{"formula": "initially bare cubic TaN(100), after adsorbing 15.6 Cl per nm²", "case": "0.77 nm² cell", "xc": "r2SCAN+rVV10", "remark": "a rebuilt layer, which a real surface needn't reach; from a provisional projection; r2SCAN+rVV10's magnetism here may be an artefact; the slab may be too thin; the starting surface has a lower form", "mean Cl–Ta pair ICOHP for added Cl located more than 0.6 Å below the topmost of its 2 bonded Ta [eV]": -3.57, "mean Cl–Ta bond index ICOBI for added Cl located more than 0.6 Å below the topmost of its 2 bonded Ta": 0.47}